compound; symmetry; case; theory; remark; result; observed
RbTlCuAuI4; #5; +0.5% strain applied along the [100] axis; HSE06 hybrid DFT; -; "largest Cu–ligand distance in the first coordination shell 2.827 Å; strain averaged over the two transverse directions -0.154 %"; -
ScHfN; #187; -; HSE12s; -; computed energy gap 0.00 eV; -
γ-TiCu; #129; (110) plane strained biaxially by -1.5%; EAM (force field); -; lowest Γ-point phonon frequency excluding acoustic modes (imaginary reported as negative) 162.9 cm-1; -
Ti3SnC; #221; -; r2SCAN meta-GGA; -; "electronic DOS in a window of about ±0.2 eV centered on the Fermi energy 1.120 states/eV per atom; VRH shear modulus G 21.05 GPa; polycrystalline Young's modulus (Hill) 60.48 GPa; elastic stiffness constant C11 175.4 GPa; elastic stiffness constant C12 149.8 GPa; elastic stiffness constant C44 29.44 GPa"; -
Y3Ga; #221; -; r2SCAN meta-GGA; -; "electronic DOS in a window of about ±0.2 eV centered on the Fermi energy 1.219 states/eV per atom; average electron speed at the Fermi level 2.930 10⁵ m/s; directionally averaged bare plasma frequency 3.780 eV; orientation-averaged ρλ product 12.43 10⁻¹⁶ Ω m²"; -
Ca2RhAgGa; Imm2; -; DFT (PBEsol); -; "electronic DOS in a window of about ±0.2 eV centered on the Fermi energy 0.479 states/eV per atom; VRH shear modulus G 28.12 GPa; polycrystalline Young's modulus (Hill) 73.82 GPa; Poisson's ratio (Voigt–Reuss–Hill average) 0.313; longitudinal sound speed in the polycrystalline material 4.298 km/s; vt (polycrystal) 2.244 km/s"; -
2H-WSe2; P63/mmc; +1.5% uniaxial strain along [11-20]; PET-OMAD-S+D3(BJ) (machine-learned potential); -; "E(ε) − E(0) 2.504 meV per atom; longitudinal stress in uniaxial tension (+) or compression (−) 2.830 GPa"; -
Sr2Ca2Ru4SiGe3; I4mm; +0.8% biaxial strain in the (001) plane; r2SCAN meta-GGA; without LO-TO splitting; highest phonon wavenumber at q = 0 (without LO–TO splitting) 361 cm-1; -
PdAuNiSn2; P3m1; -; r²SCAN+rVV10; -; volume 18.1 Å³/atom; -
Mg6CuZn; #139; -; PET-OMat-S (machine-learned potential); -; "elastic stiffness constant C44 33.96 GPa; Poisson's ratio (Voigt–Reuss–Hill average) 0.280; longitudinal sound speed in the polycrystalline material 4.910 km/s; vt (polycrystal) 2.716 km/s; elastic Debye temperature θD 333.7 K"; -
LuNiZn4; #187; -; DFT-LDA; -; electronic DOS in a window of about ±0.2 eV centered on the Fermi energy 0.471 states/eV per atom; -
KRbTe; #216; -; WC; -; average electron effective mass 0.29 m_0; -
Hf3ZrN4; #47; -; r²SCAN+rVV10; -; volume 11.6 Å³/atom; -
La2CuNi2; #71; -; r2SCAN meta-GGA; -; ΔEf -0.24 eV atom⁻¹; -
Al3GaP2Bi2; C2; -; MS2; doubtful: it includes the strain energy of another functional's geometry; ΔEf -0.26 eV atom⁻¹; -
B20 RuSi; -; -1.5% strain applied along the [001] axis; r2SCAN meta-GGA; -; lowest Γ-point phonon frequency excluding acoustic modes (imaginary reported as negative) 166.3 cm-1; -
K2AuSb; Cmcm; -; PET-OMAD-S (machine-learned potential); -; K0 17 GPa; -
Bi4O4TeSe; Cmmm; -; rMS-RPBEl; -; volume 19.8 Å³/atom; -
Hf2FeRh; P4/mmm; -; PET-OMat-S (machine-learned potential); -; "elastic stiffness constant C44 58.89 GPa; Poisson's ratio (Voigt–Reuss–Hill average) 0.370; longitudinal sound speed in the polycrystalline material 4.210 km/s; vt (polycrystal) 1.915 km/s; elastic Debye temperature θD 252.5 K"; -
KGeSb; #156; -; HSE06 hybrid DFT; -; ΔEf -0.27 eV atom⁻¹; -
InP; #187; -; WC; doubtful: it includes the strain energy of another functional's geometry; ΔE relative to the ZB phase 344.4 meV per atom; -
Mg2HgZn3S6; #156; -; r²SCAN+rVV10; -; average electron effective mass 0.21 m_0; -
Ge4F4I3Br; #8; -; HSE06 hybrid DFT; -; computed energy gap 3.26 eV; -
hexagonal close-packed Sr; -; -; TPSS; -; computed energy gap 0.00 eV; Sr (fcc, Fm-3m): band gap 0 eV (a metal, no gap)